Calculated properties

[ωB97M-V/SMD//B3LYP-D4] first transition state for acid hydrolysis with H3O⁺ of the Ge-Si bond between Ge(OH)3 and SiH3 in a SiGe cluster model, in water, 3 further explicit waters, etchant at 1 mol/L, dissociative path; at this point: Ge-Si breaks and H transfer: Ge–Si(leaving group) Wiberg bond index = 0.37, central Ge atomic charge (IAO) = 1.57 e, IAO partial charge of the leaving silicon atom = 0.59 e
[ωB97M-V/SMD//B3LYP-D4] transition state 2 in the aqueous-phase scission of the Ge-Si bond of Ge(OH)3-SiH3, a cluster model of SiGe, by the HF2⁻ anion accompanied by NH4⁺, 3 further explicit waters, etchant at 1 mol/L, its parts already together, associative path; at this point: Ge-Si breaks and 2 H transfers: Ge–Si(leaving group) Wiberg bond index = 0.08, central Ge atomic charge (IAO) = 1.80 e, IAO partial charge of the leaving silicon atom = -0.25 e